Computed values

formula  symmetry  system  method  lowest of the three local vibrational mode energies of N (host atoms fixed) [meV]  second-lowest of the three local vibrational mode energies of N (host atoms fixed) [meV]  energy of the highest of the three local vibrational modes of N in a frozen host lattice [meV]
Ru  P6_3/mmc  one nitrogen atom captured by a single vacancy, N coordinated by 3 Ru  DFT (r2SCAN)  56  56  61
Al2Au  Fm-3m  N interstitial, most stable position, N coordination: 4 Al + 1 Au  DFT (r2SCAN)  53  54  54